Simulation summary

[RPBE ΔSCF on r2SCAN+rVV10 geometries] pristine copper (100) substrate, surface Cu atom (bonded to 8 Cu, and to C of the adsorbate; level with the adsorbate-free surface's top heavy atom; one of 4 alike) beside reacted Mo(CO)6 (split into C5MoO5 (on Cu) and CO (on Cu)), adsorption density 0.99 nm⁻² (remark: its lab check passed, but had no case like this; other products may be lower): Cu 2p3/2 core-level binding energy relative to E_F (calibrated against one experimental peak) = 932.89 eV, Cu 2p3/2 CLS relative to the substrate component = 0.08 eV